Simulation summary

* diffusion of zinc atoms along the Σ9 coincidence-site-lattice symmetric tilt boundary (221)[1-10] in fcc rhodium: DFT-PBEsol (remark: the same calculation in r2SCAN missed its lab check) migration barrier of the pair of substitutional Zn and a vacancy on Rh sites (along [1-10]) 1.14 eV, migration barrier of the pair of substitutional Zn and a vacancy on Rh sites (along [11-4]) 1.24 eV, migration barrier of the Zn interstitial or interstitialcy (along [1-10]) 0.86 eV, migration barrier of the Zn interstitial or interstitialcy (along [11-4]) 1.98 eV